Calculated properties

r2SCAN on r2SCAN+rVV10 geometries run on bare α-Al2O3(0001), surface Al atom (bonded to 3 O, and to F of the adsorbate; 0.5 Å above the adsorbate-free surface's top heavy atom) beside reacted HF (split into F (on Al) and H (on O)), coverage 0.73 per nm² (remark: other products may be lower) finished: Bader charge of Al (ground state) = 2.50 e, Bader charge of Al (with the core hole, counting its charge) = 3.01 e